DFT results

formula & case & method & remark & result \\
\hline
zinc-blende gallium arsenide & F interstitial, defect charge of +1 & r2SCAN & rough, as an atom is too loosely held to be harmonic; its structure depends on the supercell's size & F–As stretching force constant for the nearest As atom 8.6 eV/Å²; F–Ga stretching force constant for the nearest Ga atom 5.7 eV/Å²; F–As stretching force constant for the 2nd nearest As atom 1.6 eV/Å²; F–Ga stretching force constant for the 2nd nearest Ga atom 0.7 eV/Å²; F–Ga bond-stretching force constant k (3rd closest Ga atom) 0.7 eV/Å² \\
zircon (ZrSiO$_{4}$) & O vacancy adjacent to F on the O site, defect charge of +3 & r2SCAN & such values missed their lab check & initial-state ΔE$_{B}$(O 1s), defective minus perfect crystal, for a single atom 3.3 Å from the defect centre (lower signed value of 2 site types there) 0.83 eV; O 1s BE shift vs. defect-free bulk in the initial-state approximation (single atom 3.3 Å from the defect centre, higher-valued of 2 environments at this distance) 0.98 eV; initial-state O 1s core-level shift ΔE$_{B}$ with respect to the perfect crystal for the atom at 3.5 Å from the defect centre 0.86 eV; initial-state Si 2p core-level shift (CLS) in binding energy vs. pristine bulk, mean over 2 atoms 3.6 Å from the defect centre 1.29 eV; initial-state O 1s core-level shift ΔE$_{B}$ with respect to the perfect crystal for the atom at 3.9 Å from the defect centre 0.96 eV; initial-state O 1s core-level shift ΔE$_{B}$ with respect to the perfect crystal for the atom at 4.0 Å from the defect centre 0.55 eV \\
B diffusion along the Σ9 (114)[1$\bar{1}$0] STGB in bcc W & - & PBEsol & the same calculation in r2SCAN missed its lab check & interstitial B migration energy along [1$\bar{1}$0] 2.15 eV; interstitial B migration energy along [22$\bar{1}$] 4.35 eV \\
a Si vacancy near the interface of SiO2 on relaxed Si0.5Ge0.5(001) & 1.8 Å into the Si0.5Ge0.5 from interface 2, at a site bonded to 1 Ge + 1 O + 2 Si, Fermi level at the VBM of Si0.5Ge0.5, against Si & r2SCAN & one site in one model; the defect moves or rebonds away from this site; includes a wider rearrangement of the stack; not checked against measurements & defect formation energy in charge state +1 2.91 eV \\